Crystal & Symmetry & System & Functional & Remark & Result \\
\hline
hydroxylated α-Al2O3(0001), with 15.3 bridging OH per nm² & - & Cl atom (in BCl; bonded to B) of the adsorbed product of the step O-H* + O-BCl2* → (O)2BCl* + HCl (earlier: BCl3 binds at O-H and loses Cl as HCl), coverage 0.73 per nm² & r2SCAN+rVV10 & the product may have lower forms & Cl-B bond distance 1.79 Å; vertical offset Δz from the highest non-H atom of the pre-adsorption surface 2.5 Å \\
gaseous InH3(NHMe2) & - & name: (dimethylamine)trihydridoindium & ωB97X-D3(BJ) & - & Hirshfeld partial charge on indium 0.27 e; net Hirshfeld charge on each monatomic H ligand of the central In -0.18 e; Hirshfeld charge on the dimethylamine ligand 0.26 e \\
gaseous SiF(CH3)3 & - & 10 Pa in 100 Pa of N2 & unimolecular rate theory on r2SCAN-D4//PBE0-D3(BJ) & the same calculation in ωB97M-V missed its lab check on main-group rates; faster routes may be missing & log10 of the total first-order rate constant for one-step unimolecular decomposition, in s⁻¹, at 100 °C -32.5; log10 of the total first-order rate constant for one-step unimolecular decomposition, in s⁻¹, at 200 °C -21.6; log10 of the total first-order rate constant for one-step unimolecular decomposition, in s⁻¹, at 300 °C -14.6; log10 of the total first-order rate constant for one-step unimolecular decomposition, in s⁻¹, at 400 °C -9.6; temperature at which the overall one-step unimolecular dissociation rate reaches 0.01 s⁻¹ 650 °C \\
non-crystalline In–Ga–Zn oxide with [In]:[Ga]:[Zn] = 1:2:1 & - & H atom (of a hydroxyl; nearest O at 0.970 and 2.34 Å; its O has Ga at 2.05 Å (which has 4 O), Zn at 2.07 Å (4 O), In at 2.28 Å (5 O)) at interstitial H (charge -1; as a hydroxyl; nearest metals Ga at 2.3 Å, Zn at 2.3 Å, In at 2.6 Å, Ga at 2.8 Å and Ga at 3.0 Å) & DFT-r2SCAN & such values missed their lab check, which had only other elements; a learned potential made the glass; it may ionize in a larger cell; metals trap two of the electrons, and in HSE06 such forms are almost never as stable as charge +1 & ²H quadrupole coupling C_Q (eQV_zz/h) 0.289 MHz; η (EFG) 0.04 \\
S + Sr system (two neutral atoms in free space) & - & b = 0 trajectory on the lowest electronic state found, as a function of relative translational energy & scalar-relativistic PBE0 & not checked against measurements & distance of closest approach r_0 at E = 1 eV 1.852 Å; distance of closest approach r_0 at E = 3 eV 1.775 Å; distance of closest approach r_0 at E = 10 eV 1.601 Å; distance of closest approach r_0 at E = 30 eV 1.341 Å; distance of closest approach r_0 at E = 100 eV 1.050 Å; distance of closest approach r_0 at E = 300 eV 0.780 Å \\
gas-phase protolysis Cu(acac)2 + N2H4 → Cu(NH2NH)(acac) + Hacac & - & Hacac: acetylacetone (enol), acac: acetylacetonate & ωB97X-D3(BJ) & - & d(Cu–N) of the new bond in the first product 1.90 Å; Mayer bond order of the first product's new copper–nitrogen bond 0.64; Cu Hirshfeld charge (first product) 0.32 e; new H–O bond length in the second product 1.01 Å; Mayer bond order of the second product's new hydrogen–oxygen bond 0.86 \\
wurtzite gallium mononitride & P6_3mc & Sb_Ga, neutral, defect concentration 1 × 10²⁰ cm⁻³ & r2SCAN + T-matrix and Boltzmann transport & this method missed its lab check & κ_lat perpendicular to c at room temperature 89.4 W/m-K; κ_ph(300 K) along c 83.1 W/m-K \\
non-crystalline In–Ga–Zn oxide with [In]:[Ga]:[Zn] = 1:3:2 & - & O atom (bonded to 1 In, 2 Ga and 1 Zn; 2.58 Å from the defect) at an O vacancy holding one H (charge +1; as H on metal; the missing O was bonded to 1 In and 3 Ga; nearest metals Ga at 1.6 Å, Ga at 2.3 Å, In at 2.4 Å, Ga at 2.5 Å and Ga at 3.1 Å) & HSE06 on r2SCAN geometries & such values missed their lab check; a learned potential made the glass & NQCC C_Q for ¹⁷O 2.94 MHz \\
amorphous InGaZnO4 generated with a cooling rate of 270 K/ps & - & O atom (bonded to 1 In and 2 Ga; 3.48 Å from the defect) at an O vacancy (charge +2; the missing O was bonded to 3 In; nearest metals In at 2.3 Å, In at 2.5 Å, In at 2.7 Å, In at 3.2 Å and Ga at 3.5 Å) & DFT-r2SCAN & not checked against measurements; a learned potential made the glass; without the cell's charged background, about 0.2 eV higher per unit of positive charge; with the core hole its sign may differ & O 1s binding energy shift in the initial-state approximation, relative to the O mean in the pristine film 0.17 eV; initial-state contribution to the O 1s binding energy shift, referenced to the same atom with no defect present -0.12 eV \\
reaction Rh(cyclo[CCHCHCHCH])(CO)2* → Rh(CO)2* + cyclo[CCHCHCHCH]* on Si-terminated MnP-type RhSi(011) (axes b < a < c) & - & - & rev-vdW-DF2 & - & rhodium-carbon distance in the activated complex (bond being broken) 2.76 Å; ν_imag of the transition state (magnitude, slab frozen) 115 1/cm; net Bader charge on the adsorbate in the activated complex -1.49 e; ZPE difference between transition state and initial state -0.01 eV \\
ordered Hf0.5Zr0.5O2 & Pc & V_Hf–V_O center, ordered alloy, ground-state structure in each charge state & DFT-HSE06 & the supercell may bias an open shell's anisotropy; not checked against measurements & slope of defect formation energy vs. (001) biaxial tensile strain, charge state -3, Fermi level at VBM -64 meV/%; dE^f/dε under [100] uniaxial tension, charge state -3, E_F = E_V 43 meV/% \\
elementary step MoO2F* → MoO2* + F* on Si-covered Mo(110) with 16.9 preadsorbed Si atoms per nm² & - & surface cell area 1.12 nm² & RPBE//rev-vdW-DF2 & this method puts whole depositions too far uphill; the surface itself rearranges; the layer rearranges into a higher form than its reference, and a lower one may exist; an adsorbed state may be short-lived & reaction energy relative to isolated adsorbed species, without coadsorbate interactions -0.98 eV \\